{"formula": "Hg5Al", "sg": "P63/mmc", "xc": "r²SCAN", "E_f [eV per atom]": 0.1}
{"formula": "In4NbMoS4", "sg": "Pm", "xc": "rev-vdW-DF2", "E_f [eV per atom]": -0.7}
{"formula": "lanthanum(III) sulfate (La2(SO4)3)", "sg": "C2/c", "xc": "r²SCAN", "E_f [eV per atom]": -2.3, "measured": "formation enthalpy -3941.3 kJ/mol (298 K)"}
{"formula": "Ca2PbCl6", "sg": "P-31m", "xc": "PBEsol", "E_f [eV per atom]": -2.0}